Compound; Symmetry; Case; Functional; Result
Si₂Te; P1̄, triclinic; -; r2SCAN+U+rVV10; computed band gap Eg 0.07 eV
PbTi₈O₃(CO₃)₁₅; P1, triclinic; -; r2SCANh; formation energy from the elements -1.94 eV/atom
HfZrC₂; P4/mmm, tetragonal; -; r2SCAN+rVV10; "mass density 9.60 g/cm³; energy relative to the most stable decomposition products 5 meV per atom; E_coh 8.09 eV/atom; DOS(EF) 0.12 per eV per atom"
Mg₅Au₃; I4/mcm, tetragonal; neutral missing magnesium atom (VMg), magnesium-rich environment; DFT-r2SCAN; E_f 0.68 eV